Calculated properties

Fe₇Ga (space group Fm-3m, no. 225) by r2SCAN -> mass per unit volume 7.86 g/cm³, energy above the lowest-energy combination of other phases 67 meV/atom, cohesive energy (E_coh) 4.44 eV per atom, total DOS at the Fermi energy 0.64 per eV per atom
KFeO₂ (space group Pna2₁, no. 33) by PBEsol, on the structure from r²SCAN+U, of the electrons alone -> PBEsol refractive index 2.507, birefringence Δn calculated with PBEsol 0.011
CoFe₄AlO₈ (space group R3m, no. 160) by r²SCAN+U -> mean atomic volume 10.5 Å³ per atom
Rb₂VCl₄F (space group P4/mmm, no. 123) by r²SCAN+U -> shear modulus G 12 GPa, Young modulus 31 GPa
vacancy-ordered double perovskite Cs₂HfBr₆ (space group Fm-3m, no. 225) by HSE06 -> calculated minimum vertical gap between the valence and conduction bands 4.39 eV
TiNbCr₄ (space group F-43m, no. 216) by r2SCAN -> magnetic moment per atom 0.00 μB/atom
Gd₃CoAl₃Ge₂ (space group P-62m, no. 189) by r2SCAN -> largest atomic magnetic moment 7.08 Bohr magnetons, magnetisation μ_0M 0.00 T, unsigned degree of spin polarisation at E_F 0.0 %, energy change from FM to the most stable non-FM ordering -6 meV per magnetic atom
Mg3Pt5O12 (space group Cmmm) by r2SCAN -> magnetic moment per atom 0.00 μB/atom
Cs₃SnF₅ (space group Pc, no. 7) by r²SCAN+rVV10 -> formation enthalpy -2.83 eV per atom
Rb₃NiCl₅ (space group C2/m, no. 12) by r²SCAN+U -> mass per unit volume 2.96 g/cm³, energy above the lowest-energy combination of other phases 60 meV/atom
CuMn₂InSe₄ (space group P4₂/nmc, no. 137) by PBE -> magnetic moment per atom 0.00 μB/atom
BaMgSbF (space group P4/nmm, no. 129) by HSE06 -> magnetic moment per atom 0.00 μB/atom
Cs₄Cu₂Fe₄O₉ (space group P-1, no. 2) by r²SCAN+rVV10 -> largest atomic magnetic moment 3.48 Bohr magnetons, magnetisation μ_0M 0.00 T, energy change from FM to the most stable non-FM ordering -449 meV per magnetic atom
TaNi₃ (space group Cmcm, no. 63) by r2SCAN -> formation enthalpy -0.34 eV per atom
Hf2Co (space group Fd-3m), no spin by r2SCAN -> mean atomic volume 17.8 Å³ per atom
NaLiOs2O6 (space group R32) by r2SCAN -> mean atomic volume 11.4 Å³ per atom